r2SCAN+rVV10 gives a surface W atom (bonded to 2 H, O and 10 W; 1.2 Å below the adsorbate-free surface's top heavy atom) beside the adsorbed product of the step H2 → H* + H* (H2 dissociates at a bond to H) on W(110)-(2×1)-O (θ = 1/2, 3-fold hollow sites) (θ = 0.88 nm⁻²) (remark: the product may have lower forms) a distance from W to its nearest bonded H neighbour of 1.85 Å, a longest W–H bond length of 2.07 Å, an internuclear distance of the tungsten-oxygen bond of 2.08 Å, a smallest bond length d(W–W) of 2.67 Å and a largest bonded W–W distance of 3.23 Å.